Simulation summary

Calculations on TiCo2Al2 [I4mm] (-2% uniaxial strain along [100]) with DFT-PBE yield a DOS within ~0.2 eV of EF of 0.694 states/eV per atom. Calculations on Zr2NbSiO8 [Cmmm] with SevenNet-l3i5 (machine-learned potential) yield an incompressibility of 211 GPa.